{"compound": "In2GeP2", "space_group": "R3m", "method": "r²SCAN", "density [g/cm³]": 4.81, "energy above competing phases [meV/atom]": 21, "cohesive energy [eV/atom]": 3.37}
{"compound": "ReTcZn", "space_group": "P-3m1", "method": "r²SCAN", "density [g/cm³]": 13.44, "energy above competing phases [meV/atom]": 39, "cohesive energy [eV/atom]": 5.12, "states at Fermi level [per eV per atom]": 0.56}